{"compound": "KNd2CuS4 (potassium neodymium copper sulfide)", "space_group": "Cmcm", "system": "temperature: 300 K", "method": "r2SCAN meta-GGA", "lattice thermal conductivity [W/(m K)]": 2.1, "isotopically pure lattice thermal conductivity [W/(m K)]": 2.1, "lattice thermal conductivity in 100 nm grains [W/(m K)]": 1.5, "lattice thermal diffusivity [mm²/s]": 1.3, "isochoric heat capacity [MJ/(m³ K)]": 1.57, "heat capacity weighted anharmonic linewidth percent of frequency": 3.1}
{"compound": "YCoC (yttrium cobalt carbide)", "space_group": "P42/mmc", "system": "temperature: 300 K", "method": "r2SCAN meta-GGA", "remark": "metallic, and in good metals electrons carry most of the heat; the lattice part leaves out scattering by electrons, so may be too high", "lattice thermal conductivity (a) [W/(m K)]": 47, "lattice thermal conductivity (b) [W/(m K)]": 47, "lattice thermal conductivity (c) [W/(m K)]": 16}
{"compound": "Cu2HgGeSe3S", "space_group": "Cm", "system": "temperature: 300 K", "method": "r2SCAN meta-GGA", "lattice thermal conductivity [W/(m K)]": 1.6, "isotopically pure lattice thermal conductivity [W/(m K)]": 1.6, "lattice thermal conductivity in 100 nm grains [W/(m K)]": 0.93, "lattice thermal diffusivity [mm²/s]": 0.91, "isochoric heat capacity [MJ/(m³ K)]": 1.76, "heat capacity weighted anharmonic linewidth percent of frequency": 4.4}
{"compound": "CsNdZnTe3 (cesium neodymium zinc telluride)", "space_group": "Cmcm", "system": "temperature: 300 K", "method": "r²SCAN+rVV10", "lattice thermal conductivity [W/(m K)]": 0.94, "isotopically pure lattice thermal conductivity [W/(m K)]": 0.94, "lattice thermal conductivity in 100 nm grains [W/(m K)]": 0.79, "lattice thermal diffusivity [mm²/s]": 0.86, "isochoric heat capacity [MJ/(m³ K)]": 1.09, "heat capacity weighted anharmonic linewidth percent of frequency": 2.8}
{"compound": "CoMn2S4 (cobalt manganese sulfide)", "space_group": "C2/m", "system": "temperature: 300 K", "method": "r2SCAN meta-GGA", "remark": "metallic, and in good metals electrons carry most of the heat; the lattice part leaves out scattering by electrons, so may be too high", "lattice thermal conductivity (a) [W/(m K)]": 1.3, "lattice thermal conductivity (b) [W/(m K)]": 1.8, "lattice thermal conductivity (c) [W/(m K)]": 1.4}
{"compound": "MgZnO2", "space_group": "Pna21", "system": "at 300 K", "method": "r2SCAN meta-GGA", "lattice thermal conductivity (a) [W/(m K)]": 24, "lattice thermal conductivity (b) [W/(m K)]": 24, "lattice thermal conductivity (c) [W/(m K)]": 28}
{"compound": "SrFeP2O7", "space_group": "P21/c", "system": "temperature: 600 K", "method": "r²SCAN+U", "lattice thermal conductivity (a) [W/(m K)]": 1.5, "lattice thermal conductivity (b) [W/(m K)]": 1.5, "lattice thermal conductivity (c) [W/(m K)]": 1.2}
{"compound": "Y3Mg2VS8 (yttrium magnesium vanadium sulfide)", "space_group": "R-3m", "system": "temperature: 600 K", "method": "r2SCAN meta-GGA", "lattice thermal conductivity [W/(m K)]": 2.7, "isotopically pure lattice thermal conductivity [W/(m K)]": 2.7, "lattice thermal conductivity in 100 nm grains [W/(m K)]": 1.9, "lattice thermal diffusivity [mm²/s]": 1.5, "isochoric heat capacity [MJ/(m³ K)]": 1.73, "heat capacity weighted anharmonic linewidth percent of frequency": 4.7}